First-principles data

InGaZnO4 quenched into the amorphous state at 3 K ps⁻¹, In atom (with a share of the trapped electrons; neighbours O at 2.07, 2.10 and 2.36 Å; nearest metal In at 2.93 Å; 1.79 Å from the defect) at an O vacancy holding one H (charge -1; as H on metal; the missing O was bonded to 2 In and 1 Zn; nearest metals In at 1.8 Å, In at 1.8 Å, Zn at 2.0 Å, Ga at 3.0 Å and Ga at 3.4 Å) | DFT-r2SCAN (remark: such values missed their lab check, which had only other elements; a learned potential made the glass; metals trap two of the electrons, and in HSE06 such forms are almost never as stable as charge +1) | C_Q(¹¹⁵In) 387 MHz | electric field gradient asymmetry parameter 0.70